Ti2TaNi2Al5 (P4/mbm), (100) surface, 17.2 Å film by r2SCAN meta-GGA -> average DOS within approximately ±0.2 eV of the Fermi level 0.561 states/eV per atom
Zr4AsN2S (No. 187) by PET-OMat-S (machine-learned potential) (remark: without LO-TO splitting) -> maximum zone-center phonon frequency (no LO-TO splitting) 479 1/cm